formula & space group & system & functional & remark & result \\
\hline
AgYBaSe$_{3}$ & Cmcm & (110) surface, 8.1 Å film & LDA & doubtful: it includes the strain energy of another functional's geometry & surface energy 0.8 J/m2 \\
Zn$_{6}$ZrHf$_{3}$Sc$_{2}$ & I4mm & - & PBEsol & - & density of states within about 0.4 eV of the Fermi level 0.700 states/eV per atom; energy of mixing from ScZr2Zn3 and ScHf2Zn3 in the P4/mmm structure -0.307 meV/atom \\